the 180° domain wall on (010) in polar orthorhombic (Pca21) ZrO2, with the tetragonal pattern reversed and the polar layers shifted by half a cell, strained across the polar axis by -1.5% along a and 0% along b by DFT-r2SCAN (remark: not checked against measurements) -> cross-wall polarization change (O staying in its cation tetrahedron) 108.4 μC/cm2
diamond cubic Si (Fd-3m), As on Si's site next to Pt on Si's site, charge 0, spin 1/2, about Cs symmetry by DD-PBE0 on HSE06 geometries -> total net spin on arsenic atoms 0.02 electrons, total net spin on platinum atoms 0.22 electrons, total net spin on silicon atoms 0.76 electrons
bare W(110), reaction HfCl4 → HfCl3* + Cl* at a full inhibitor layer of thiophene (bound by thiophene → C4H4S*; 2.7 per nm²), less one molecule per cell,, 1.48 nm² cell by optB88-vdW//r2SCAN+rVV10 (remark: not checked against measurements) -> E(adsorbed products) − E(separated reactants) -1.86 eV
tetragonal (P42/nmc) Hf0.5Zr0.5O2 with Mg on 3.12% of the cation sites and compensating vacancies on 1.56% of the O sites, clamped to the polar phase's (001) plane at -2% biaxial strain, in its own lowest orientation, one quasi-random Zr16Hf15MgO63 cell by r2SCAN+rVV10 -> effective coordination of Mg atoms 4.9, average first-shell bond length of Mg 2.078 angstrom, effective coordination of Hf atoms 6.6, average first-shell bond length of Hf 2.129 angstrom, effective coordination of Zr atoms 6.6, average first-shell bond length of Zr 2.146 angstrom